formula & symmetry & functional & remark & energy of mixing from CuO and CuS in the P42/mmc structure [meV/atom] \\
\hline
orthorhombic Cu2 O1 S1 & #69 & r2SCAN+D4 & doubtful: the cell and its end members may not have kept one structure & 104.1 \\